DFT results

* ZnF2(101), top Zn atom (originally bonded to 5 F) carrying 1 hfac (the surface has 1 F fewer), 1.32 nm² cell: r²SCAN+rVV10 Bader charge of the Zn atom 1.51 e, total Bader charge of the ligands -0.71 e, outward displacement of the Zn atom 0.12 Å, length of the Zn atom's shortest bond to the surface 1.98 Å, number of the Zn atom's remaining bonds to the surface 4